Computed values

LDA predicts that HfO2 in the antipolar orthorhombic phase, space group Pbca (No. 61) (clamped to the polar phase's (101) plane at -1% biaxial strain, in its own lowest orientation) (remark: not checked against measurements) has a shortest edge of the pseudocubic cell of 4.928 Å, a middle edge of the pseudocubic cell of 4.990 Å and a longest edge of the pseudocubic cell of 5.169 Å.

HSE06 gives monoclinic P21/c HfO2 co-doped with Si (3.12%) and Ti (3.12%) on the cation sublattice (stress-free, one quasi-random Hf30SiTiO64 cell) (remark: not checked against measurements) a shortest edge of the pseudocubic cell of 5.108 Å, a middle edge of the pseudocubic cell of 5.133 Å and a longest edge of the pseudocubic cell of 5.318 Å.

LDA predicts that monoclinic P21/c HfO2 with 12.5% cation-site Pr doping and 3.12% of O sites vacant for charge compensation (stress-free, one quasi-random Hf28Pr4O62 cell) (remark: not checked against measurements) has a shortest edge of the pseudocubic cell of 5.122 Å, a middle edge of the pseudocubic cell of 5.184 Å and a longest edge of the pseudocubic cell of 5.263 Å.

GGA-PBEsol predicts that antipolar orthorhombic (Pbca) Hf0.5Zr0.5O2 with Ce on 9.38% of the cation sites (stress-free, one quasi-random Zr15Hf14Ce3O64 cell) has a shortest edge of the pseudocubic cell of 5.052 Å, a middle edge of the pseudocubic cell of 5.102 Å and a longest edge of the pseudocubic cell of 5.256 Å.

GGA-PBEsol predicts that antipolar orthorhombic (Pbca) ZrO2 with Y on 6.25% of the cation sites and compensating vacancies on 1.56% of the O sites (clamped to the polar phase's (001) plane at +2% biaxial strain, in its own lowest orientation, one quasi-random Zr30Y2O63 cell) (remark: not checked against measurements) has a shortest edge of the pseudocubic cell of 4.961 Å, a middle edge of the pseudocubic cell of 5.167 Å and a longest edge of the pseudocubic cell of 5.371 Å.

r²SCAN gives monoclinic P21/c Hf0.5Zr0.5O2 with 6.25% cation-site Sc doping and 1.56% of O sites vacant for charge compensation (clamped to the polar phase's (111) plane at +1% biaxial strain, in its own lowest orientation, one quasi-random Hf15Zr15Sc2O63 cell) (remark: not checked against measurements) a shortest edge of the pseudocubic cell of 4.949 Å, a middle edge of the pseudocubic cell of 5.108 Å and a longest edge of the pseudocubic cell of 5.299 Å.

GGA-PBEsol predicts that antipolar orthorhombic Pbca Hf0.5Zr0.5O2 with a cerium cation fraction of 6.25% (clamped to the polar phase's (111) plane at -1% biaxial strain, in its own lowest orientation, one quasi-random Hf15Zr15Ce2O64 cell) (remark: not checked against measurements) has a shortest edge of the pseudocubic cell of 5.028 Å, a middle edge of the pseudocubic cell of 5.065 Å and a longest edge of the pseudocubic cell of 5.230 Å.

GGA-PBEsol predicts that lead-doped o-Hf0.5Zr0.5O2 (Pbcn), dopant content 3.12% of cation sites, compensating oxygen-vacancy content 1.56% of oxygen sites (stress-free, one quasi-random Zr16Hf15PbO63 cell) (remark: not checked against measurements) has a shortest edge of the pseudocubic cell of 4.964 Å, a middle edge of the pseudocubic cell of 5.201 Å and a longest edge of the pseudocubic cell of 5.673 Å.

r2SCAN+rVV10 gives W-doped m-HfO2 (space group P21/c), 6.25% W and 3.12% charge-compensating vacancies on the cation sites (stress-free, one quasi-random Hf29W2O64 cell) (remark: not checked against measurements) a shortest edge of the pseudocubic cell of 5.078 Å, a middle edge of the pseudocubic cell of 5.177 Å and a longest edge of the pseudocubic cell of 5.227 Å.

r²SCAN gives antipolar orthorhombic Pbca HfO2 with a titanium cation fraction of 6.25% (clamped to the polar phase's (111) plane at -3% biaxial strain, in its own lowest orientation, one quasi-random Hf30Ti2O64 cell) (remark: not checked against measurements) a shortest edge of the pseudocubic cell of 4.938 Å, a middle edge of the pseudocubic cell of 4.999 Å and a longest edge of the pseudocubic cell of 5.163 Å.

LDA predicts that monoclinic (P21/c) HfO2 with Bi on 12.5% of the cation sites and compensating vacancies on 3.12% of the O sites (stress-free, one quasi-random Hf28Bi4O62 cell) (remark: not checked against measurements) has a shortest edge of the pseudocubic cell of 5.136 Å, a middle edge of the pseudocubic cell of 5.148 Å and a longest edge of the pseudocubic cell of 5.332 Å.

r2SCAN+rVV10 gives Al-doped tetragonal (P42/nmc) HfO2 with Al on 6.25% of cation sites and compensating vacancies on 1.56% of O sites (clamped to the polar phase's (111) plane at +1% biaxial strain, in its own lowest orientation, one quasi-random Hf30Al2O63 cell) (remark: not checked against measurements; the tetragonal cell is distorted, and is tetragonal only on average) a shortest edge of the pseudocubic cell of 5.050 Å, a middle edge of the pseudocubic cell of 5.062 Å and a longest edge of the pseudocubic cell of 5.215 Å.